Simulation summary

| crystal | system | method | remark | result |
|---|---|---|---|---|
| Ruddlesden-Popper Sr5Ti4O13 with 1 Ba for Sr in 2 formula units | stress-free, space group C2, the ideal Ruddlesden-Popper cell's axes a ≤ b, single domain at 0 K and fixed strain | DFT (LDA) | the same calculation in r2SCAN+rVV10 missed its lab check; functionals disagree on whether it's polar | εr along a between E = −1 and +1 MV/cm 161; induced polarization P_ind (1 MV/cm, E ∥ a) 14.13 μC/cm²; energy stored per unit volume at 1 MV/cm in the a direction 5.23 J/cm³ |
| perovskite (CaTiO₃)_8 containing 1 Ca-site Bi and 1 Ti-site Sc | one quasi-random cell, stress-free, space group P1, pseudocubic axes a ≤ b ≤ c, single domain at 0 K and fixed strain | DFT (LDA) | the same calculation in r2SCAN+rVV10 missed its lab check; the perovskite cell's tilts and polarity may come from its cation order; functionals disagree on how polar it is; seems to include a switch that may be irreversible; the cell is polar, so this may be a frozen ferroelectric's response; r2SCAN+rVV10 overestimates undoped CaTiO3's permittivity | effective dielectric constant along the c axis over a ±1 MV/cm field range 139; P(1 MV/cm) − P(0) along c in the stiffer sense 9.08 μC/cm²; charged energy density at 1 MV/cm along c, in the less polarisable sense 4.22 J/cm³; P_ind (1 MV/cm, c axis, softer polarity) 15.37 μC/cm²; energy storage density at 1 MV/cm in the softer direction along the c axis 5.19 J/cm³ |
| perovskite (SrTiO₃)_8 containing 4 Sr-site Ca and 4 Ti-site Hf | one quasi-random cell, stress-free, space group P1, pseudocubic axes a ≤ b ≤ c, single domain at 0 K and fixed strain | DFT-PBEsol | the same calculation in r2SCAN+rVV10 missed its lab check; the perovskite cell's tilts and polarity may come from its cation order; seems to include a switch that may be irreversible; the cell is polar, so this may be a frozen ferroelectric's response; omits the quantum motion that keeps real SrTiO3 non-polar | εr along a between E = −1 and +1 MV/cm 99.0; a-axis polarisation induced by a field of 1 MV/cm in the less polarisable sense 5.32 μC/cm²; stored energy density ∫E dP from 0 to 1 MV/cm along a, in the stiffer sense 2.49 J/cm³; a-axis polarisation induced by a field of 1 MV/cm in the more polarisable sense 12.04 μC/cm²; stored energy density at 1 MV/cm along a (softer field polarity) 4.42 J/cm³ |
| Ruddlesden-Popper Ba4Ti3O10 | (001) film at +2% biaxial strain, space group Fmm2, the ideal Ruddlesden-Popper cell's axes a ≤ b, single domain at 0 K and fixed strain | DFT (LDA) | the same calculation in r2SCAN+rVV10 missed its lab check; the cell is polar, so this may be a frozen ferroelectric's response | out-of-plane εr between E = −1 and +1 MV/cm 28.5; P(1 MV/cm) − P(0) along the film normal 2.44 μC/cm²; out-of-plane energy storage density at 1 MV/cm 1.22 J/cm³ |
| Ba-doped SrTiO₃ perovskite (4 Ba replacing Sr per 8 f.u.) | one quasi-random cell, (111) film clamped to the lattice of SrRuO3, space group Cc, pseudocubic axes a ≤ b ≤ c, single domain at 0 K and fixed strain | DFT-PBEsol | the same calculation in r2SCAN+rVV10 missed its lab check; for one orientation of the dopants; seems to include a switch that may be irreversible; the cell is polar, so this may be a frozen ferroelectric's response; omits the quantum motion that keeps real SrTiO3 non-polar | out-of-plane εr between E = −1 and +1 MV/cm 368; out-of-plane polarization change ΔP⊥ under a field of 1 MV/cm applied in the stiffer sense 6.24 μC/cm²; energy stored per unit volume at a through-thickness field of 1 MV/cm of the stiffer polarity 2.91 J/cm³ |
| rs-CaO (16-f.u. supercell, 1 Ca replaced with Mg) | stress-free, space group Im-3m, pseudocubic axes a ≤ b ≤ c, single domain at 0 K and fixed strain | r²SCAN+rVV10 with PBEsol's Born charges and ε∞ | not checked against measurements | effective dielectric constant along the c axis over a ±1 MV/cm field range 15.9; field-induced polarization at 1 MV/cm along the c axis 1.32 μC/cm²; energy-storage density W at E = 1 MV/cm (E ∥ c) 0.66 J/cm³ |
| periodic (110) heterostructure of alternating SrTiO₃ and CaTiO₃ perovskite layers | 1 and 3 cation planes in turn, stress-free, space group Pcc2, pseudocubic axes a ≤ b, single domain at 0 K and fixed strain | DFT (LDA) | the same calculation in r2SCAN+rVV10 missed its lab check; the cell is polar, so this may be a frozen ferroelectric's response; omits the quantum motion that keeps real SrTiO3 non-polar | out-of-plane εr between E = ±1 MV/cm 125; induced polarization P_ind (1 MV/cm, E ⊥ layers) 11.02 μC/cm²; energy storage density at 1 MV/cm perpendicular to the layers 5.25 J/cm³ |